Computed values

At the DFT (PBE) level, a neutral N vacancy (next to 3 Si) in GeSi5N8 [I-4] (28-atom cell, from the pure elements) shows a formation energy of 4.99 eV. At the SevenNet-0 (machine-learned potential) level, a neutral Va_Nb center in WNbSe2S2 [P3m1, no. 156] (24-atom cell, from the pure elements) (remark: doubtful: it includes the strain energy of another functional's geometry) shows a formation energy of 3.72 eV. At the DFT (PBEsol) level, a neutral Va_Ni center (6-fold site) in polydymite (trinickel tetrasulfide) (28-atom cell, Ni-rich) shows a formation energy of 2.44 eV. According to MACE-MPA-0 (machine-learned potential), a neutral Va_Sc center (site 3 of 3) in AlGaSc3N5 [Cm, no. 8] (30-atom cell, from the pure elements) has a formation energy of 7.16 eV. According to MACE-MPA-0 (machine-learned potential), a neutral Si vacancy (site 2 of 2) in TaSiC2 [P3m1] (under +1.5% of biaxial strain in the (0001) plane (on the ordered crystal's own axes), 32-atom cell, from the pure elements) has a formation energy of 4.82 eV. At the RPBE level, a neutral Sb-on-Bi antisite in Rb2Mg2SbBi [P4mm] (24-atom cell, from the pure elements) (remark: doubtful: it includes the strain energy of another functional's geometry) shows a formation energy of -0.38 eV. According to DFT (PBEsol), a neutral Zn vacancy (site 1 of 2) in 4H-ZnS [P63mc] (under -1.5% of biaxial strain in the (0001) plane, 32-atom cell, Zn-rich) (remark: doubtful) has a formation energy of 3.83 eV. According to PBE+D3(BJ), a neutral S_Mo center in MoZrS4 [Pmma, no. 51] (24-atom cell, from the pure elements) has a formation energy of 3.59 eV. At the DFT (PBE) level, a neutral Li_i center in Ge2SiN4 [I-42d, no. 122] (28-atom cell, from the pure elements) shows a formation energy of 2.66 eV. According to PBE+D3(BJ), a neutral Te vacancy in wurtzite CdTe [P63mc] (36-atom cell, Te-rich) (remark: doubtful: it includes the strain energy of another functional's geometry) has a formation energy of 2.36 eV. At the PET-OMat-S (machine-learned potential) level, a neutral Zn-on-Cd antisite in Mg2CdZnTe4 [P3m1] (32-atom cell, from the pure elements) shows a formation energy of -0.01 eV. According to DFT (PBEsol), a neutral Va_C center in NbTiCN [P4/mmm, no. 123] (32-atom cell, from the pure elements) (remark: doubtful) has a formation energy of 0.39 eV.